| Crystal | Space group | Functional | Result |
|---|---|---|---|
| In3NbMo2S6 | P-62m | vdW-DF3-opt2 | E<sub>f</sub> -0.83 eV atom⁻¹ |
| AgAu<sub>3</sub>Se<sub>2</sub> | R-3m, #166 | HSE06, on the structure from r²SCAN+rVV10, of the electrons alone, at long wavelengths | HSE06 birefringence 0.368; n (HSE06) 3.036 |
| KHgI | P4/nmm, #129 | DFT-HSE06 | theoretical smallest valence-to-conduction band separation at the same k-point 4.25 eV; mass density 3.52 g/cm^3; energy above the convex hull of competing phases 129 meV atom⁻¹ |
| HgSb<sub>2</sub>O<sub>6</sub> | P-31m, #162 | r²SCAN, averaged at 300 K | average hole effective mass 1.19 m_0 |
| La<sub>2</sub>Ge<sub>2</sub>NH | Amm2, #38 | DFT-r2SCAN | mass density 5.91 g/cm^3; energy above the convex hull of competing phases 73 meV atom⁻¹; crystal binding energy relative to isolated atoms 4.70 eV atom⁻¹; DOS at the Fermi level 0.29 per eV per atom |
| Rb<sub>4</sub>WRe<sub>2</sub>O<sub>12</sub> | P-3m1, #164 | r²SCAN, of the electrons alone, at long wavelengths | RI 1.595; birefringence 0.025 |
| AgNO3 | Pbca | r²SCAN+rVV10 | theoretical smallest valence-to-conduction band separation at the same k-point 2.41 eV |
| LaGaAl | P-6m2, #187 | DFT-r2SCAN | r2SCAN electron-phonon resistivity at room temperature in the lowest-resistivity direction 35.95 μΩ-cm; r2SCAN electrical resistivity anisotropy ratio (max/min) 1.81; r2SCAN electron-phonon resistivity at 77 K in the Ziman approximation 7.72 μΩ-cm; temperature coefficient of the phonon-limited resistivity at room temperature in r2SCAN 0.35 % per K; τ<sub>Drude</sub> (300 K, r2SCAN) 8.1 fs; intraband plasma energy at the r2SCAN level 3.78 eV |